With GGA-PBEsol, we obtain for interstitial O atom at the boundary between fcc Cu grains meeting on (1 -4 1)/(-11 -4 5), asymmetric Σ27, 35.4° (site ranked 2 of 91 from the most stable by a learned potential, 1.23 solute atoms per nm²) (remark: not checked against measurements) a segregation energy from its most stable site in bulk Cu (negative if bound) of -1.37 eV.